Simulation summary

We ran DFT (r2SCAN) on triclinic ReHf15O32 (P1) and found that its bulk modulus B_0 is 196 GPa.
We ran r²SCAN+rVV10 on Cu8Hg3IrSi4Te8Se8 (C2) and found that its bulk modulus B_0 is 66 GPa.
When tetragonal ZnCd7Cu16O32 (I-4) is calculated with DFT-PBEsol, the bulk modulus B_0 is 144 GPa.
We ran DFT (r2SCAN) on tetragonal ZrCaSb (P4/nmm) and found that its bulk modulus B_0 is 64 GPa.
We ran r²SCAN+U on monoclinic Li4Co3Ti3O16Te2 (Cm) and found that its bulk modulus B_0 is 107 GPa.
We ran DFT (r2SCAN) on triclinic RuHf15O32 (P1) and found that its bulk modulus B_0 is 201 GPa.
We ran DFT (r2SCAN) on cubic NiSbSe (P213) and found that its bulk modulus B_0 is 95 GPa.
We ran DFT (LDA) on monoclinic MnZr15Si16 (C2) and found that its bulk modulus B_0 is 154 GPa.